DFT results

| Crystal | Symmetry | Theory | net magnetic moment μ [μB per atom] |
|---|---|---|---|
| TaReP₂ | P-6m2, hexagonal | r²SCAN | 0.00 |